formula	symmetry	case	theory	remark	result
Y₂Se₃	C2/c	(010) surface plane, 18.0 Å thick	WC	-	ionisation energy 5.3 eV
CdHgSSe	Pm	gold incorporated on the cadmium sublattice (site 1 of 2), sublattice concentration 1/8	LDA	doubtful: it includes the strain energy of another functional's geometry	substitutional energy 2.1 eV
CrRh₃	Pm3̄m	arsenic incorporated on the rhodium sublattice, sublattice concentration 1/24	SevenNet-l3i5 (machine-learned potential)	-	substitutional energy -0.1 eV
BaRh₂GeP	-	(100)-cut slab, thickness: approx. 8 Å	HISS	-	calculated electronic band gap 0.0 eV
SiBiTe₃	R3̄	2D sheet, 2-layer slab	MS1	-	CBM depth below vacuum 3.9 eV
Cs2PbBr4	C2/m	(100) surface, 6.2 Å film	TASK	-	ionisation energy 5.3 eV
wurtzite InP	P63mc	Sb substituting for P, 1 in 18	SevenNet-l3i5 (machine-learned potential)	-	substitutional energy 0.4 eV
ordered In₀.₈Ga₀.₂As	R3m	(112̄0) surface plane, 8.5 Å thick	PBEsol+D3(BJ)	doubtful: it includes the strain energy of another functional's geometry	γ_surf 0.8 J/m2